Simulation summary

An In atom (bonded to 6 O at 2.07 to 2.43 Å) in amorphous In₂O₃ (pristine, quenched model 6) was studied in DFT (r2SCAN) (remark: such values missed their lab check, which had only other elements; a learned potential made the glass), where its quadrupole coupling C_Q of ¹¹⁵In equals -346 MHz and its field-gradient asymmetry η equals 0.40.
Within DFT (r2SCAN), an In atom (bonded to 5 O and 1 H; to 5 O without the defect; 2.03 Å from the defect) at interstitial H (charge -1; as H on metal; nearest metals In at 1.9 Å, In at 2.0 Å, Zn at 2.5 Å, Zn at 2.8 Å and In at 3.0 Å) in amorphous In-Zn-O with In:Zn = 2:1 (remark: such values missed their lab check, which had only other elements; a learned potential made the glass; usually not the lowest form at this charge) is found to have a quadrupole coupling C_Q of ¹¹⁵In of 133 MHz and a field-gradient asymmetry η of 0.63.